Simulation summary

Crystal	Space group	System	Functional	Remark	Result
TiAl7	C2/m	neutral Al vacancy (site 2 of 4), 32-atom cell	SCAN+rVV10	-	density of states within about 0.4 eV of the Fermi level 0.483 states/eV per atom
orthorhombic Ag1 Pd2 Sr5	Fmmm, orthorhombic	neutral N interstitial defect (Nᵢ), cell size N_atoms = 32	HSE06 hybrid DFT	-	density of states within about 0.4 eV of the Fermi level 0.469 states/eV per atom
rhombohedral Al2 Ga1 In3 N6	R3, rhombohedral	neutral missing In atom (v_In), cell size N_atoms = 24	DFT-LDA	-	net spin moment of the cell 3 μB; largest spin moment on one atom 0.758 μB
rhombohedral Ga1 La1 Pd2	R3̄m, rhombohedral	-	DFT (PBEsol)	-	lowest optical phonon at the zone centre (negative if imaginary) 89.53 cm⁻¹
tetragonal Au1 Si2 Y2	P4/mbm, tetragonal	(100) slab, 13.6 Å thick film	DFT-LDA	doubtful: it includes the strain energy of another functional's geometry	surface energy 1.67 J/m²
tetragonal As2 Pd1 Zr1	P4/nmm, tetragonal	(100) slab, 9.7 Å thick film	optB88-vdW	-	computed band gap 0.00 eV
rhombohedral Hf1 O3 Sr1	R3̄c, rhombohedral	neutral missing O atom (v_O), 30-atom cell, μi = μi(pure element)	r2SCAN meta-GGA	doubtful	defect formation energy 7.05 eV
Hf5AlPb2	I4/mcm	(101) surface, 4.9 Å film	DFT (PBEsol)	-	density of states within about 0.2 eV of the Fermi level 1.092 states/eV per atom
monoclinic P1 Si1 Te2 Y4	P2/m, monoclinic	neutral missing Y atom (v_Y) (next to 2 P, 1 Si and 3 Te), 32-atom cell, μi = μi(pure element)	DFT-LDA	doubtful: it includes the strain energy of another functional's geometry	defect formation energy 4.03 eV
tetragonal Co2 Ge1	P4/nmm, tetragonal	-	rev-vdW-DF2	-	density of states within about 0.2 eV of the Fermi level 1.248 states/eV per atom; spin polarisation near the Fermi level -68.64 %; largest spin moment on one atom 1.008 μB
monoclinic Au2 Cu1 Te4	C2/m, monoclinic	-	DFT (PBEsol)	-	density of states within about 0.4 eV of the Fermi level 0.500 states/eV per atom
trigonal Hf2 N3 Y1	P3̄m1, trigonal	-	PET-OMAD-S (machine-learned potential)	-	elastic constant C44 186.0 GPa; Poisson's ratio (Hill average) 0.224; longitudinal speed of sound in a polycrystal 6.318 km/s; transverse speed of sound in a polycrystal 3.767 km/s; elastic Debye temperature 540.1 K